Be–Tl pair (neutral atoms, isolated), most stable electronic state found, E = 0 for the dissociated atoms
functional: scalar-relativistic PBE0
remark: not checked against measurements; lacks spin-orbit coupling, which matters here
two-body interaction energy at 0.7 Å separation: 197.4 eV
two-body interaction energy at 0.8 Å separation: 121.7 eV
two-body interaction energy at 0.9 Å separation: 76.71 eV
two-body interaction energy at 1 Å separation: 49.60 eV
two-body interaction energy at 1.1 Å separation: 32.79 eV
two-body interaction energy at 1.2 Å separation: 21.99 eV

B–Nb pair (neutral atoms, isolated), most stable electronic state found, E = 0 for the dissociated atoms
functional: scalar-relativistic CCSD(T)
remark: not checked against measurements
two-body interaction energy at 0.9 Å separation: 57.47 eV
two-body interaction energy at 1 Å separation: 34.28 eV
two-body interaction energy at 1.1 Å separation: 19.86 eV
two-body interaction energy at 1.2 Å separation: 10.99 eV
two-body interaction energy at 1.3 Å separation: 5.056 eV
two-body interaction energy at 1.4 Å separation: 1.422 eV